harmonic transition-state theory on optB88-vdW//rev-vdW-DF2 run on the reaction CH3NH2* → CH2NH2* + H* on Ru(10-11) (remark: the same calculation in rev-vdW-DF2 missed its lab check on barriers) finished: log10 of the forward rate coefficient in s⁻¹ at 200 °C = 6.4, log10 of the forward rate coefficient in s⁻¹ at 300 °C = 7.4, log10 of the forward rate coefficient in s⁻¹ at 400 °C = 8.1, base-10 logarithm of the per-site reverse rate constant in s⁻¹ at 300 °C and unit coverages = 5.1, reactive sticking coefficient at 300 °C (log10) = 0.0
rev-vdW-DF2//r2SCAN+rVV10 run on bare Mo(110), reaction C6H9* + H2O → hexyne + OH* at a full inhibitor layer of 3-hexyne (bound by hexyne → C6H9* + ½ H2; 3.3 per nm²), 1.54 nm² cell (remark: r2SCAN+rVV10 missed its lab check on layers' densities and losses) finished: ΔE‡ (from the adsorbed state) = 0.47 eV, TS energy relative to separated reactants = 0.06 eV, ΔE_rxn (separated reactants → adsorbed products) = -0.93 eV, energy of the separated products relative to the separated reactants = 1.03 eV, reaction energy for desorption of the gaseous product = 1.95 eV
RPBE-D3//r2SCAN+rVV10 run on adsorption structure of HCl on bare, non-hydroxylated m-WO3(001), coverage 0.92 per nm², intact (remark: not checked against measurements) finished: electronic adsorption energy ΔE_ads, exothermic negative = -0.38 eV
r2SCAN with spin–orbit coupling + Boltzmann transport with a constant mean free path run on LaAg2Si2 [I4/mmm, no. 139], r2SCAN structure (remark: the same calculation in r2SCAN missed its lab check) finished: ordinary RH at 295 K (H ∥ a, low-field limit, negative if electron-like) = 4.98 ×10⁻¹⁰ m³/C, ordinary Hall coefficient R0 in the low-field limit (T = 295 K, H ∥ c, negative for electrons) = 1.95 ×10⁻¹⁰ m³/C, low-field ordinary Hall constant at 295 K, averaged over field directions (positive if hole-like) = 3.97 ×10⁻¹⁰ m³/C
HISS run on zinc-blende indium monophosphide [F-43m, no. 216], phosphorus vacancy defect, net spin 1 μB at charge 0 and 0 μB at charge -1 (remark: one charge is never the lowest (negative U); such values missed their lab check) finished: E_abs for electron photoemission to the conduction band from q = -1 (vertical) = 1.00 eV, Eem^vert (h⁺ capture, initial q = -1) = 0.73 eV, vertical hole photoionization energy of the defect in charge state 0 = 1.71 eV
DD-PBE0 run on one absorbed water molecule (undissociated or split into a hydroxyl pair) in an amorphous oxide with cation ratio In:Ga:Zn = 10:1:1, at a site beside a void where it rests at charge 0 as two hydroxyls, with O bonded to In at 2.18 Å, In at 2.29 Å, In at 2.45 Å, and O bonded to Zn at 2.07 Å, In at 2.29 Å, In at 2.44 Å (remark: a learned potential made the glass; not checked against measurements, and a related check on crystals missed; one site in one model; includes a lasting rearrangement of the glass) finished: energy of two hydroxyls relative to the intact molecule = -0.76 eV
DD-PBE0 on HSE06 geometries run on diamond cubic elemental silicon, complex formed by nitrogen at an interstitial site and oxygen at an interstitial site, charge 0, spin 1/2, about Cs symmetry, nucleus: Si with 4 Si at 2.37 to 2.43 Å, 3.3 Å from the atom with the most spin (remark: this charge is never the stable one) finished: net unpaired spin inside the atomic Voronoi polyhedron = 0.043 electrons
transition-state theory on r2SCAN+rVV10 run on single Zr atom adsorbed on graphene (remark: this method missed its lab check on barriers) finished: hopping rate per path in the easiest direction at 25 °C = 310000 s⁻¹, hopping rate per path in the easiest direction at 100 °C = 1e+07 s⁻¹, hopping rate per path in the easiest direction at 250 °C = 5.7e+08 s⁻¹, hopping rate per path in the easiest direction at 400 °C = 5.2e+09 s⁻¹
r2SCAN+rVV10 run on a shorted capacitor of tetragonal (P4mm) PbZr0.5Ti0.5O3 (001) between Ag(001) electrodes, 17 cation planes thick, ending in (Zr,Ti)O2, ordered alloy, fcc Ag strained to fit the film, abrupt single-domain model, planes counted from the interface that the polarization points away from (remark: not checked against measurements) finished: average cation charge from Bader analysis in cation layer 1 = 2.40 e, average cation charge from Bader analysis in cation layer 2 = 1.41 e, average cation charge from Bader analysis in cation layer 3 = 2.46 e, average cation charge from Bader analysis in cation layer 4 = 1.40 e, average cation charge from Bader analysis in cation layer 5 = 2.46 e, average cation charge from Bader analysis in cation layer 6 = 1.40 e
LDA run on a parallel bilayer of WS2 midway between AbA BcB and AbA CaC stacking, under a vertical pressure of 8 GPa, sites lettered from the bottom, anions in capitals (remark: not checked against measurements) finished: stacking energy (enthalpy) relative to AbA BcB = 66.80 meV per unit cell, perpendicular distance between facing atomic planes of neighbouring layers = 2.581 angstrom
ωB97X-D3(BJ) run on gaseous Mg(NH2)⁻, singlet, anion of: amidomagnesium finished: harmonic frequency 1 of 6 (lowest to highest) = 219 cm^-1, harmonic frequency 2 of 6 (lowest to highest) = 360 cm^-1, harmonic frequency 3 of 6 (lowest to highest) = 539 cm^-1, harmonic frequency 4 of 6 (lowest to highest) = 1537 cm^-1, harmonic frequency 5 of 6 (lowest to highest) = 3499 cm^-1, harmonic frequency 6 of 6 (lowest to highest) = 3590 cm^-1
HSE06 run on theta-Al2O3 [C2/m], vacancy of Al, charge -1, spin 1, on the Al site with 4 O at a mean 1.77 Å, about C2h symmetry, nucleus: Al with 4 O at 1.74 to 1.81 Å, 3.36 Å from the atom with the most spin, mean of 4 alike (remark: the isotropic part lacks core polarization) finished: smallest-magnitude principal component of A(²⁷Al) = 0.14 MHz, intermediate-magnitude principal component of A(²⁷Al) = -0.41 MHz, largest-magnitude principal component of A(²⁷Al) = -0.58 MHz
DD-r2SCAN run on hexagonal La2O3 [P-3m1], Si on La's site next to interstitial H, in its lowest form at each charge (remark: not checked against measurements) finished: min eig(Pij), elastic dipole tensor, q = -2, EF − E_VBM = 0 (positive for expansion) = 2.2 eV, intermediate principal double-force moment of the defect (elastic dipole, positive = expansive), charge -2, Fermi level at the top of the valence band = 5.4 eV, P1 in the -2 charge state for EF = Ev (elastic dipole principal values ordered P1 ≥ P2 ≥ P3, positive for dilatation of the crystal) = 11.0 eV
ωB97M-V//r2SCAN+rVV10 run on amorphous Si3N4 with 4.3 NH2 and 4.3 NH per nm², reaction N-H* + benzaldehyde → N-(benzaldehyde·H)*, 1.16 nm² cell (remark: r2SCAN+rVV10 missed its lab check on barriers; its edge-sharing tetrahedra may be unusually reactive; one patch of a glass that a learned potential made; the slab has a lower form) finished: ΔE‡ (from the adsorbed state) = 1.13 eV, TS energy relative to separated reactants = 0.28 eV
PBE0-D3(BJ)/SMD//B3LYP-D4 with no outer waters run on complex formation in water (C6H4NO2⁻ + [Ga(H2O)6]³⁺ ⇌ [Ga(C6H4NO2)(H2O)4]²⁺ + 2 H2O), ligand, in any protonation state: picolinate (remark: the same calculation in ωB97M-V/SMD missed its lab check; the method's mean absolute error on like measurements is 8.8 log units) finished: binding constant expressed as log10 K at 25 °C = 20.3
RPBE//r2SCAN+rVV10 run on rearranged, initially bare m-HfO2(001) slab with O replaced at an areal density of 2.8 nm⁻² by 2 F per O, 1.05 nm² cell finished: surface-modification-induced change in vacuum level relative to the electrostatic potential at the slab center = -0.02 eV
HISS run on InGaZnO4 [P2/m], Tc on Ga's site, with its cations ordered, net spin 1 μB at charge +3 and 2 μB at charge +2 finished: mass-weighted displacement ΔQ between charge states +3 and +2 = 2.38 amu^½ Å, maximum atomic displacement between charge states +3 and +2 = 0.12 angstrom
PBE0-D3(BJ)/SMD//B3LYP-D4 run on Si-Si bond scission (Si cluster model: Si(OH)3-SiH3, etchant: HF + H3O⁺, solvent: water), 3 further explicit waters, etchant at 1 mol/L, its parts already together, associative path (remark: this method missed its lab check; the change with temperature is unreliable) finished: log10(k_Eyring/s⁻¹) per bond at 80 °C with 1 mol/L pre-associated etchant = -3.5
B2GP-PLYP-D3(BJ)//ωB97X-D3(BJ) run on the gas-phase dissociative ionization e⁻ + Cu(NH2) → Cu⁺ + NH2 + 2 e⁻ (remark: not checked against measurements) finished: thermochemical threshold Eth(0 K) = 10.37 eV
B2GP-PLYP-D3(BJ)//ωB97X-D3(BJ) run on gas-phase dissociative ionization e⁻ + SiMe3F → SiMe2F + CH3⁺ + 2 e⁻ (remark: not checked against measurements) finished: thermochemical threshold Eth(0 K) = 13.73 eV
r2SCAN ΔSCF run on diamond-cubic germanium, complex formed by nitrogen on a lattice site and phosphorus on a lattice site, at the measured lattice, charge 0, atom: N with 3 Ge at 1.94 Å, part of the defect (remark: such values missed their lab check; one k-point can split like atoms by about 0.3 eV) finished: N 1s core-level shift with respect to N_Ge in the -1 charge state = 0.31 eV, initial-state contribution to the N 1s core-level shift relative to substitutional N on the Ge site in charge state -1 = 0.22 eV, final-state screening term in ΔEB(N 1s) relative to N_Ge(q = -1) = 0.09 eV
r2SCAN-D4/SMD//B3LYP-D4 run on the aqueous cleavage of the Hf-O bond of Hf(OH)3-OZr(OH)3 (a cluster model of doped or mixed HfO2) by water, 3 further explicit waters, in pure water, hydrolysis (remark: this method missed its lab check; includes the metal's uptake of water; the metal may hold too few waters; forms with a further bridge, which can be much lower, were left out) finished: ΔG of the reactant complex vs. separated reactants (25 °C) = -73.4 kJ/mol, Gibbs free energy of activation for Hf–O bond cleavage at 25 °C relative to the separated reactants = -23.8 kJ/mol, ΔG(separated reactants → product complex) at 25 °C = -29.7 kJ/mol
PBE0-D3(BJ)//ωB97X-D3(BJ) run on gas-phase dissociative electron attachment e⁻ + SiH3(SiMe3) → SiH3⁻ + SiMe3 (remark: not checked against measurements) finished: thermochemical threshold Eth(0 K) = 1.93 eV
PBEsol (partly with r2SCAN force constants) + T-matrix and Boltzmann transport run on wurtzite aluminium nitride, tungsten incorporated on the aluminum sublattice, charge +1, 2 unpaired electrons, no free-carrier scattering, 1e20 defects/cm³ (remark: the same calculation in r2SCAN missed its lab check on dopants that give free carriers; leaves out scattering by the defect's spin or reorientation) finished: average phonon-defect scattering rate at 2 THz due to the mass difference only = 9.1 ns⁻¹, average phonon-defect scattering rate at 3 THz due to the mass difference only = 190 ns⁻¹, average phonon-defect scattering rate at 4 THz due to the mass difference only = 420 ns⁻¹, average phonon-defect scattering rate at 6 THz due to the mass difference only = 72 ns⁻¹, average phonon-defect scattering rate at 8 THz due to the mass difference only = 65 ns⁻¹, average phonon-defect scattering rate at 12 THz due to the mass difference only = 72 ns⁻¹